Calculated properties

| formula | system | functional | remark | NQCC C_Q for Ga-71 [MHz] |
|---|---|---|---|---|
| InGaZnO4 in a low-density amorphous state at 5.24 g/cm³ | Ga atom (bonded to 4 O at 1.83 to 1.90 Å), defect-free, quenched sample 8 | r2SCAN with semicore states | such values missed their lab check; a learned potential made the glass; the sign means little, as η is near 1 | -15.5 |